Computed values

mBEEF predicts that the (010) surface of K2HSBr (P21/m) (12.0 Å film) (remark: doubtful: it includes the strain energy of another functional's geometry) has a surface energy of 0.3 J/m².